Simulation summary

[r2SCAN] ZnNi4O5(101) surface (space group C2/m, #12): surface formation energy = 1.07 J/m^2
[r2SCAN] BaNi5Ge3 (space group Cmcm): G-modulus = 55 GPa, E = 143 GPa
[r2SCAN] Nb3Ni(221) surface (space group Pm-3n, #223), spin-paired calculation: E_vac − EF = 3.81 eV
[r²SCAN+rVV10] TlEr3Te2(10-1) surface (space group C2/m, #12): surface formation energy = 0.77 J/m^2